DFT results

hexagonal Mn₃Ge (P6₃/mmc)
functional: r2SCAN
net moment: 2.60 μB/atom
experiment: Mn3Ge (D0_22, I4/mmm): saturation moment per atom = 0.23 μB (298 K, composition Mn3.4Ge)

TlHSe (I4mm)
functional: LDA
energy of formation: -0.08 eV/atom

ordered Cd₀.₂Zn₀.₈Se₀.₈Te₀.₂ (Imm2), at 0.5 GPa
functional: r2SCAN+rVV10
volume: 24.4 Å³/atom

K₃SbTe₄ (I4̄3m)
functional: SCAN+rVV10
volume: 37.6 Å³/atom

ZnO (P6₃mc)
functional: LDA
volume: 11.5 Å³/atom

Pd₉Mg₂Cd (P3̄m1)
functional: PBEsol
lowest optical phonon at the zone centre (negative if imaginary): 77.66 cm⁻¹

NbP₂ (C2/m), -0.5% biaxial strain in the (001) plane
functional: HSE06
energy relative to the unstrained cell: 0.952 meV/atom
mean in-plane stress, positive in tension: -1.691 GPa

TaHfSi₂P₂ (P4mm)
functional: r2SCAN
volume: 15.8 Å³/atom